Simulation summary

PdTiF6 [R-3], at 600 K
functional: DFT (r2SCAN)
lattice thermal conductivity within one 100 nm grain (a): 1.9 W/(m K)
lattice thermal conductivity within one 100 nm grain (b): 1.9 W/(m K)
lattice thermal conductivity within one 100 nm grain (c): 2.4 W/(m K)

Ca2PN3 [Cmce, No. 64], at a temperature of 300 K
functional: DFT (r2SCAN)
lattice thermal conductivity within one 100 nm grain (a): 6.7 W/(m K)
lattice thermal conductivity within one 100 nm grain (b): 4.2 W/(m K)
lattice thermal conductivity within one 100 nm grain (c): 4.9 W/(m K)